First-principles data

methylated amorphous SiO2 (a model of SiOCH), with 2.8 Si-CH3 and 1.4 OH per nm², carrying the product of O-H* + Mo(cht)(CO)3 → O-Mo(CO)3(cht·H)*, reaction Mo(CO)3(cht·H)* + H2 → MoH(CO)3* + cht·H2, at a gas pressure of 10 Pa, in a 1.45 nm² simulation cell; transition-state theory on HSE06-D3(BJ)//r2SCAN+rVV10 (remark: not checked against measurements; one patch of a glass that a learned potential made; the precursor's own reaction is doubtful; the slab may have a lower form; with estimated vibrations); E$_{a}$,des of the gaseous product at 250 °C (Arrhenius) 0.92 eV; common logarithm of k$_{des}$ in s⁻¹ for the volatile product at 250 °C 10.7
amorphous Al$_{2}$O$_{3}$ film surface with an areal OH density of 7.2/nm², reaction O-H* + MoO2Cl2 → O-MoO2Cl* + HCl at a full inhibitor layer of butylsilane (bound by SiH3(nBu) + H* → SiC4H11* + H2; 2.7 per nm²), less one molecule per cell,, at a gas pressure of 10 Pa, in a 1.11 nm² simulation cell; transition-state theory on ωB97M-V//r2SCAN+rVV10 (remark: not checked against measurements; one patch of a glass that a learned potential made; the separated products may be too high; the slab has a lower form; with estimated vibrations); E$_{a}$,des of the gaseous product at 400 °C (Arrhenius) 0.39 eV; common logarithm of k$_{des}$ in s⁻¹ for the volatile product at 400 °C 13.1
amorphous HfO$_{2}$ film surface with an areal OH density of 6.7/nm², reaction [C6H6N]* + Hf(OiPr)4 → OiPr* + [C6H6N]Hf(OiPr)3 (Hf(OiPr)4 = tetraisopropoxohafnium) at a full inhibitor layer of aniline (bound by aniline + OH* → C6H6N* + H2O; 4.2 per nm²), at a gas pressure of 10 Pa, in a 1.19 nm² simulation cell; transition-state theory on rev-vdW-DF2//r2SCAN+rVV10 (remark: not checked against measurements; one patch of a glass that a learned potential made; the separated products may be too high; with estimated vibrations); E$_{a}$,des of the gaseous product at 250 °C (Arrhenius) 0.85 eV; common logarithm of k$_{des}$ in s⁻¹ for the volatile product at 250 °C 12.1
non-crystalline Si$_{3}$N$_{4}$ with 4.3 surface NH$_{2}$ and 4.3 surface NH per square nanometer, reaction N-H* + HfCl4 → N-HfCl3* + HCl at a full inhibitor layer of (3-aminopropyl)triethoxysilane (bound by APTES → SiC9H22NO3* + H*; 1.7 per nm²), less one molecule per cell,, at a gas pressure of 10 Pa, in a 1.16 nm² simulation cell; transition-state theory on rev-vdW-DF2//r2SCAN+rVV10 (remark: not checked against measurements; its edge-sharing tetrahedra may be unusually reactive; one patch of a glass that a learned potential made; the separated products may be too high; the slab has a lower form; with estimated vibrations); E$_{a}$,des of the gaseous product at 250 °C (Arrhenius) 0.60 eV; common logarithm of k$_{des}$ in s⁻¹ for the volatile product at 250 °C 10.0
Si(100)-(2×1), with one H on each dimer atom, carrying the product of Si-H* + Mo(NMe2)4 → Si-Mo(NMe2)3* + HNMe2, reaction Mo(NMe2)3* + H2 → MoH(NMe2)2* + HNMe2, 1.18 nm² cell, gas at 10 Pa; transition-state theory on optB88-vdW//r2SCAN+rVV10 (remark: not checked against measurements; the precursor's own reaction is doubtful); E$_{a}$,des of the gaseous product at 250 °C (Arrhenius) 0.61 eV; common logarithm of k$_{des}$ in s⁻¹ for the volatile product at 250 °C 11.3
bare C54-TiSi2(001), reaction C2H5O* + H2O → EtOH + OH* at a full inhibitor layer of ethanol (bound by EtOH → C2H5O* + H*; 5.1 per nm²), 1.57 nm² cell, gas at 10 Pa; transition-state theory on optB88-vdW//r2SCAN+rVV10 (remark: r2SCAN+rVV10 missed its lab check on layers' densities and losses; other bonds change too; the reference surface relaxed to a lower form; the slab has a lower form; the surface rearranged as it relaxed); E$_{a}$,des of the gaseous product at 250 °C (Arrhenius) 0.96 eV; common logarithm of k$_{des}$ in s⁻¹ for the volatile product at 250 °C 8.1
amorphous WO3 with 4.1 OH per nm² (a model of tungsten's native oxide), reaction O-H* + Ru(EtCp)(dmpd) → O-Ru(EtCp)* + Hdmpd (Ru(EtCp)(dmpd) = (2,4-dimethylpentadienyl)(ethylcyclopentadienyl)ruthenium), 1.46 nm² cell, gas at 10 Pa; transition-state theory on rev-vdW-DF2//r2SCAN+rVV10 (remark: not checked against measurements; one patch of a glass that a learned potential made); E$_{a}$,des of the gaseous product at 250 °C (Arrhenius) 1.13 eV; common logarithm of k$_{des}$ in s⁻¹ for the volatile product at 250 °C 9.4
fully OH-covered 4H-SiC(0001) with one OH on each top Si site, reaction O-H* + Hf(MeCp)2Me(OMe) → O-Hf(MeCp)2(OMe)* + CH4 (Hf(MeCp)2Me(OMe) = methoxo(methyl)bis(methylcyclopentadienyl)hafnium), at a gas pressure of 10 Pa, in a 0.98 nm² simulation cell; transition-state theory on ωB97M-V//r2SCAN+rVV10 (remark: not checked against measurements; on the hexagonally stacked one of this polytype's two terraces); E$_{a}$,des of the gaseous product at 250 °C (Arrhenius) 0.10 eV; common logarithm of k$_{des}$ in s⁻¹ for the volatile product at 250 °C 12.5